First-principles data

With HSE06, we obtain for AlSc3O6 [R-3] a formation energy of -3.59 eV/atom.

With r²SCAN+rVV10, we obtain for GaAg6Mg2 [P4_2/mnm] a formation energy of -0.11 eV/atom.

Calculations on Bi2O2(SO3) [P1] (no spin) with HSE06 yield a formation energy of -1.20 eV/atom.

Calculations on MgScB [P-3m1] with r²SCAN+rVV10 yield a formation energy of -0.45 eV/atom.

With r²SCAN, we obtain for V26Nb13C26O [R3] (spin-restricted) a formation energy of -0.60 eV/atom.

With r²SCAN, we obtain for Mo2Na3N5 [I4_1] a formation energy of -0.52 eV/atom.

Calculations on SnAg2TeS2 [Cmc2_1] with HSE06+D3 yield a formation energy of -0.22 eV/atom.

With r²SCAN, we obtain for BiTmSr2O6 [P2_1/c] a formation energy of -2.71 eV/atom.

With r²SCAN+rVV10, we obtain for Bi2Ba3Se6 [C2/m] a formation energy of -1.48 eV/atom.

With r²SCAN, we obtain for Al5Sr [P6/mmm] a formation energy of -0.15 eV/atom.

With r²SCAN, we obtain for BaNa2Si2O6 [P2_1] a formation energy of -2.86 eV/atom.

Calculations on Co3Fe2Si [Cmmm] with r²SCAN yield a formation energy of -0.31 eV/atom.